Calculated properties

Q: What does AM05 give for InAl₂Pd₉ in #71 (remark: doubtful: it includes the strain energy of another functional's geometry)?
A: The energy of mixing from Pd3In and Pd3Al in the I4/mmm structure is 3.355 meV/atom.